Computed values

## MgCoAu intermetallic (Amm2, orthorhombic), under an applied pressure of 10 GPa
GGA-PBE results
maximum first-shell bond length around magnesium: 3.001 Å
ΔV/V: -8.246 %

## Sn2Ge2SeS2Te (Pm, monoclinic)
GW (G0W0 from PBE) results
theoretical band gap: 0.64 eV